- Hg<sub>3</sub>Cd<sub>8</sub>WSe<sub>12</sub> (space group No. 1): r²SCAN+rVV10 enthalpy of formation -0.42 eV per atom
- Y-124 (Ba<sub>2</sub>YCu<sub>4</sub>O<sub>8</sub>) (space group No. 65): r²SCAN enthalpy of formation -1.90 eV per atom
- CaCoO<sub>2</sub> (space group No. 63): r²SCAN enthalpy of formation -2.04 eV per atom
- samarium(III) oxyiodide (SmOI) (space group No. 129): r²SCAN+rVV10 enthalpy of formation -3.03 eV per atom
- TlCu16B15Se32 (space group I-4): r²SCANh enthalpy of formation -0.22 eV per atom
- ReP<sub>3</sub> (space group No. 62): r²SCAN+rVV10 enthalpy of formation -0.42 eV per atom
- Ba<sub>2</sub>Zr<sub>3</sub>S<sub>8</sub> (space group No. 12): r²SCAN enthalpy of formation -2.03 eV per atom
- K<sub>5</sub>CuSb<sub>2</sub> (space group No. 166): r²SCAN enthalpy of formation -0.49 eV per atom
- ErFe2Si2 (space group I4/mmm): r²SCAN enthalpy of formation -0.58 eV per atom
- Ag<sub>12</sub>HgS<sub>6</sub> (space group No. 148): r²SCAN+rVV10 enthalpy of formation -0.07 eV per atom
- MnCo<sub>5</sub>Al<sub>4</sub> (space group No. 123): r²SCAN enthalpy of formation -0.45 eV per atom
- HgBiAs (space group No. 156): r²SCAN+rVV10 enthalpy of formation 0.05 eV per atom
- Ba3ZrNb5O12 (space group P4/nmm): r²SCAN enthalpy of formation -3.00 eV per atom
- Ni<sub>3</sub>Pt<sub>4</sub>Sn (space group No. 139): r²SCAN enthalpy of formation -0.22 eV per atom
- vanadyl selenite (VO(SeO<sub>3</sub>)) (space group No. 14): HSE06 enthalpy of formation -1.66 eV per atom
- Fe<sub>23</sub>O<sub>25</sub> (space group No. 2): r²SCAN+U enthalpy of formation -1.46 eV per atom